First-principles data

Crystal	Symmetry	System	Functional	Remark	E_bind (energy cost of separating the pair) for Ti_In (q = +1) + Zn_In (q = +1) -> (Ti_In-Zn_In) (q = +2) [eV]
bixbyite In2O3	Ia-3	Ti on In's site next to Zn on In's site	PBE0	the host may rearrange around Ti_In–Zn_In(+2); the host may rearrange around Zn_In(+1)	-0.11